Calculated properties

[r²SCAN] low-density a-InGaZnO4 (ρ = 4.75 g/cm³), O atom (bonded to 2 In and 2 Ga; 3.58 Å from the defect) at an O vacancy (charge 0; the missing O was bonded to 3 In; nearest metals In at 1.9 Å, In at 2.1 Å, In at 2.4 Å, Ga at 3.3 Å and Ga at 3.6 Å) (remark: not checked against measurements; a learned potential made the glass; with the core hole its sign may differ): initial-state O 1s binding-energy shift (relative to its element's mean in the defect-free film) = 0.38 eV, initial-state O 1s binding-energy shift (relative to the same atom without the defect) = 0.20 eV